Compound, System, Method, Remark, Surface reaction barrier starting from the adsorbed state [eV], Transition-state energy relative to the separated reactants [eV]
amorphous HfO2 with 6.7 OH/nm², "reaction Si3H8 → SiH2(SiH3)* + SiH3*, 1.19 nm² cell", ωB97M-V//r²SCAN+rVV10, r2SCAN+rVV10 missed its lab check on barriers; a higher saddle may lie on the way; a lower path may exist; one patch of a glass that a learned potential made; other bonds change too, 1.23, 0.35
clean (100) surface of TiN, "reaction C2H5S* + H2 → EtSH + H* at a full inhibitor layer of ethanethiol (bound by EtSH → C2H5S* + ½ H2; 5.0 per nm²), 1.78 nm² cell", optB88-vdW//r²SCAN+rVV10, "r2SCAN+rVV10 missed its lab check on layers' densities and losses; from a constrained structure, not a true saddle", 0.88, 0.84